Simulation summary

Crystal & Space group & Functional & Theoretical band gap [eV] \\
\hline
BaRh3Pb2 & P6/mmm & HSE06 & 0.00 \\